DFT results

BaAgAuGeS4 (space group C2) by r2SCAN+rVV10 shifted to the HSE06 gap => refractive index along the b axis at 589 nm 2.56, refractive index at 589 nm for light polarized almost perpendicular to the bc plane 2.70, principal refractive index at 589 nm (axis inclined 5° to c) 2.76
(O2)BiF6 (space group P-1) by r2SCAN+rVV10 => stiffness coefficient c45 1.6 GPa, stiffness coefficient c46 -0.6 GPa, stiffness coefficient c56 -5.5 GPa
Cu2MnTiS4 (space group I-42m) by DFT (r2SCAN) => mean Bader effective charge Q_B of Cu 0.58 e, mean Bader effective charge Q_B of Mn 1.23 e, mean Bader effective charge Q_B of Ti 1.77 e, mean Bader effective charge Q_B of S -1.04 e
barium ruthenium silver phosphide (BaRuAgP) (space group P4/nmm) by DFT (r2SCAN) => mean Bader effective charge Q_B of Ba 1.25 e, mean Bader effective charge Q_B of Ru -0.14 e, mean Bader effective charge Q_B of Ag -0.43 e, mean Bader effective charge Q_B of P -0.68 e